copper (Cu) in #225, S_Cu at the (111) intrinsic stacking fault; PBEsol on r2SCAN geometries (remark: not checked against measurements); E_seg at the site nearest the fault plane, negative for binding -0.146 eV
NiAl in Pm-3m, Ga on Ni's site at the antiphase boundary on (110), with a shift of 1/2[1-11], after sliding sideways from the ideal structure; RPBE on r2SCAN geometries (remark: not checked against measurements); E_seg at the site nearest the fault plane, negative for binding -0.507 eV
BN in F-43m, interstitial He at the intrinsic stacking fault on (111), charge 0; r²SCAN (remark: not checked against measurements); minimum segregation energy over the fault sites (E_seg < 0 when bound) -0.759 eV
single Al-for-Ir substitution 0.8 Å under the terminating Si plane of IrSi(011), axes b < a < c; RPBE on rescaled rev-vdW-DF2 geometries (remark: the same calculation in rev-vdW-DF2 missed its lab check on pure metals; reference state: a whole plane shifted sideways, so it may depend on the slab's size); segregation energy ΔE_seg referenced to a like site 3.5 Å beneath the surface (negative values favour this site) -0.11 eV
gallium(III) nitride (GaN) in #186, Cd replacing Ga at the I_2 fault, (0001) plane,, charge -1; PBEsol on r2SCAN geometries (remark: not checked against measurements); dopant segregation energy at the site closest to the fault plane, taken from the side of the polar fault with the lower dopant energy, negative values meaning segregation is favored 0.080 eV; dopant segregation energy at the most favorable site near the fault, taken from the side of the polar fault with the lower dopant energy, negative values meaning segregation is favored 0.019 eV
rhenium (Re) in #194, Ga replacing Re at the I_2 fault, (0001) plane,; RPBE on r2SCAN geometries (remark: not checked against measurements; the reference site may not be converged); E_seg at the site nearest the fault plane, negative for binding 0.126 eV; segregation energy at the lowest-energy site near the fault (negative = bound) -0.017 eV
metallic rhodium (Rh) in #225, As_Rh at the (111) intrinsic stacking fault; PBEsol on r2SCAN geometries (remark: not checked against measurements); E_seg at the site nearest the fault plane, negative for binding -0.117 eV
zinc telluride (ZnTe) in #216, substitutional S solute on the Te site at a coherent (111) twin boundary, a rotation twin, charge 0; r²SCAN (remark: not checked against measurements); E_seg at the site nearest the fault plane, negative for binding 0.010 eV; segregation energy at the lowest-energy site near the fault (negative = bound) 0.001 eV; Δγ per 1% of sites (dilute random solution estimate) -0.1 mJ/m²
zirconium mononitride (ZrN) in #225, Ge_Zr at the (111) CTB with a cation twin plane; RPBE on r2SCAN geometries (remark: not checked against measurements; the reference site may not be converged); E_seg at the site nearest the fault plane, negative for binding 0.075 eV; segregation energy at the lowest-energy site near the fault (negative = bound) -0.073 eV
substitutional B on the Si site 3.1 Å below the Ni-terminated δ-Ni₂Si(100) surface, axes b < a < c; RPBE on rescaled rev-vdW-DF2 geometries (remark: the same calculation in rev-vdW-DF2 missed its lab check on pure metals); segregation energy ΔE_seg referenced to a like site 3.5 Å beneath the surface (negative values favour this site) 0.10 eV
titanium (Ti) in #194, W replacing Ti at the I_2 fault, (0001) plane,; r²SCAN (remark: not checked against measurements); E_seg at the site nearest the fault plane, negative for binding -0.318 eV
aluminium (Al) in #225, O interstitial at the (111) CTB; RPBE on rescaled r2SCAN geometries (VASP) (remark: not checked against measurements); minimum segregation energy over the fault sites (E_seg < 0 when bound) -0.006 eV